monoclinic Mg2ScCu (C2/m, #12), Cd atom occupying a Mg lattice site (12-fold site), 1 out of 16 / r2SCAN / substitution energy: -0.40 eV
rhombohedral TiNiAl5 (R3m, #160), Si atom occupying an Al lattice site (site 5 of 5), 1 out of 20 / HSE06 / substitution energy: 0.03 eV